formula & case & theory & remark & segregation energy at the most favorable site relative to the corresponding bulk CuAl2 site, negative if segregating [eV] \\
\hline
interstitial B at the Σ5 (310)[001] symmetric tilt grain boundary in θ-CuAl2 & areal solute density 1.1 atoms/nm² & PBEsol & not checked against measurements; may include another fault beside the boundary & -0.34 \\